DFT results

MoO₂Br₂/HCOOH thermal ALD process for Mo on Mo(321), doses: 10 Pa for 2 s then 100 Pa for 10 s, with 5 s purges by a mean-field microkinetic model on r2SCAN+rVV10//rev-vdW-DF2 (worse than guessing on published processes) (remark: this model missed its lab check; every site acts as a step edge in the model; saturation is unsure, as dense layers rebuild the surface; no growth of Mo, with solid MoO2 favoured; that may be false, as this functional puts deposition too far uphill) => net Mo growth per cycle (300 °C) 0.00 atoms/nm², net Mo growth per cycle (400 °C) 0.00 atoms/nm²